Calculated properties

1. Cr located at the Σ7 (321)[-111] symmetrical tilt grain boundary in body-centred cubic Mo, one solute atom per 0.93 nm²: RPBE (remark: only its sign in r2SCAN was checked against measurements) Rice-Wang change in the work of separation per solute atom (negative if embrittling) (solute at its most stable site on either fracture surface) 0.36 eV